Simulation summary

fluorite-type Al2Cu (1 1 0) surface, 6.1 Å thick film by PBEsol → mean nearest-neighbour (NN) spacing 2.473 Å, geometric slab thickness excluding atomic radii 4.030 Å, minimum nearest-neighbour distance 2.471 Å
RbKCu2O4 in Amm2 by PW91 → electron effective mass 1.36 mₑ